r2SCAN, against HSE06's band edges gives Na in an interstitial position (Naᵢ) in layered perovskite La₂Ti₂O₇ (space group No. 4) a donor ionisation energy (E_C − E_D) of 0.40 eV and a distance of the deepest charge transition level from the closer band edge of 0.40 eV.

a hydrogen-like model (on r2SCAN+rVV10's band mass) predicts that Zn-site In (In_Zn) in monoclinic CdZn₂Se₃ (space group No. 9) (remark: a hydrogen-like estimate) has a donor ionisation energy (E_C − E_D) of 0.02 eV and a distance of the deepest charge transition level from the closer band edge of 0.02 eV.

r2SCAN, against HSE06's band edges predicts that C-site B (B_C) in 8H-SiC has a donor ionisation energy (E_C − E_D) of 2.28 eV, a distance of the deepest charge transition level from the closer band edge of 0.90 eV, an E_A − E_V of 0.90 eV, a defect capture barrier E_b (classical) of 1.55 eV and an acceptor-related photoluminescence band maximum ħω_max of 1.43 eV.

r2SCAN, against HSE06's band edges gives interstitial Mg in PtSi64 (space group R-3m) a donor ionisation energy (E_C − E_D) of 0.41 eV and a distance of the deepest charge transition level from the closer band edge of 0.41 eV.

r2SCAN+rVV10, against HSE06's band edges gives Cu-site Fe (Fe_Cu) in orthorhombic CuGaTeSe (space group No. 24) a donor ionisation energy (E_C − E_D) of 0.58 eV, a distance of the deepest charge transition level from the closer band edge of 0.58 eV, a defect-related photoluminescence (PL) peak energy of 0.56 eV and a defect capture barrier E_b (classical) of 0.91 eV.

r2SCAN+rVV10, against HSE06's band edges predicts that Ni in an interstitial position (Niᵢ) in α-GaTe has a donor ionisation energy (E_C − E_D) of 1.65 eV, an E_A − E_V of 1.47 eV and a distance of the deepest charge transition level from the closer band edge of 0.21 eV.

r2SCAN, against HSE06's band edges gives interstitial F in PbZrO3 (space group Pbam) a donor ionisation energy (E_C − E_D) of 2.76 eV, an E_A − E_V of 1.10 eV and a distance of the deepest charge transition level from the closer band edge of 1.10 eV.

r2SCAN+rVV10, against HSE06's band edges predicts that Tl on Cd's site in Cd7ZnTe8 (space group F-43m) has a donor ionisation energy (E_C − E_D) of 0.61 eV, a distance of the deepest charge transition level from the closer band edge of 0.61 eV, a defect-related photoluminescence (PL) peak energy of 0.73 eV and a defect capture barrier E_b (classical) of 0.49 eV.

r2SCAN, against HSE06's band edges predicts that Ge-site vanadium in orthorhombic Ag₂CdGeS₄ (space group No. 33) has a donor ionisation energy (E_C − E_D) of 1.02 eV, an E_A − E_V of 1.61 eV and a distance of the deepest charge transition level from the closer band edge of 0.98 eV.

r2SCAN, against HSE06's band edges gives interstitial P in ZrW2O8 (space group P213) a donor ionisation energy (E_C − E_D) of 1.54 eV, an E_A − E_V of 3.64 eV and a distance of the deepest charge transition level from the closer band edge of 2.20 eV.

r2SCAN, against HSE06's band edges predicts that O-site N (N_O) in tetragonal Sr₁₂Al₁₄O₃₃ (space group No. 82) has a donor ionisation energy (E_C − E_D) of 1.56 eV, a distance of the deepest charge transition level from the closer band edge of 1.28 eV and a N acceptor level above the valence band maximum of 1.28 eV.

r2SCAN+rVV10, against HSE06's band edges gives O-site F (F_O) in rhombohedral Ta₂W₂O₁₁ (space group No. 166) a donor ionisation energy (E_C − E_D) of 0.67 eV and a distance of the deepest charge transition level from the closer band edge of 0.67 eV.